{"formula": "In4SbP3", "sg": "Cm", "xc": "GFN1-xTB (tight binding)", "remark": "without LO-TO splitting", "ω_max(Γ) [1/cm]": 335}
{"formula": "cubic MoMn2Al", "sg": "Fm-3m", "case": "ε_biax = -3% in the (001) plane", "xc": "PBEsol", "remark": "without LO-TO splitting", "ω_max(Γ) [1/cm]": 389}
{"formula": "La3CoSn", "sg": "Pm-3m", "case": "+0.8% biaxial strain in the (111) plane", "xc": "PBEsol", "remark": "without LO-TO splitting", "ω_max(Γ) [1/cm]": 131}
{"formula": "tetragonal GaAl2P2Sb", "sg": "I-4m2", "case": "ε_biax = +2% in the (001) plane", "xc": "PBEsol", "remark": "without LO-TO splitting", "ω_max(Γ) [1/cm]": 398}